DFT results

Within B3LYP-D4/C-PCM with 12 explicit outer waters, the uncharged aqueous species [As(H3SiO4)2(OH)] (trigonal pyramidal, singlet, ligand bound by 2 O, protonated at O ×6; ligand, in any protonation state: silicate) is found to have a dav(As–O_ligand) of 1.821 Å, an As–O(H) bond length (avg.) of 1.806 Å, a hydrogen-bond number NHB (donor: solute, acceptor: outer waters) of 5 and a number of H-bonds accepted from outer-shell waters of 4.